Computed values

Within r²SCAN+D3(BJ), WTa2Te4S2 in Cm is found to have a mean interatomic distance between tellurium and its 3 nearest neighbouring atoms of 2.783 Å and a mean interatomic distance between sulfur and its 3 nearest neighbouring atoms of 2.472 Å. Within rev-vdW-DF2, TiSn2Te5Se in Cm is found to have a mean interatomic distance between tellurium and its 3 nearest neighbouring atoms of 2.963 Å. Within r²SCAN+D3(BJ), ordered Sb2AsTe1.5Se0.5 in Cm is found to have a mean interatomic distance between tellurium and its 3 nearest neighbouring atoms of 2.995 Å and a mean interatomic distance between selenium and its 3 nearest neighbouring atoms of 2.785 Å. Within r²SCAN+D3(BJ), ordered ZrTe0.25S1.75 in Cm is found to have a mean interatomic distance between tellurium and its 3 nearest neighbouring atoms of 2.902 Å and a mean interatomic distance between sulfur and its 3 nearest neighbouring atoms of 2.564 Å.